Within r2SCAN, Zn substituting for Li (Zn_Li) (4-fold site) in K₂Li₃I₅ [C2/m] (1 in every 9 substituted) is found to have a net spin moment of the cell of 1 μB and a largest spin moment on one atom of 0.425 μB. Within vdW-DF2, S substituting for Br in CsScCdBr6 [P312] (1 in 18) is found to have a net spin moment of the cell of 1.001 μB and a largest spin moment on one atom of 0.491 μB.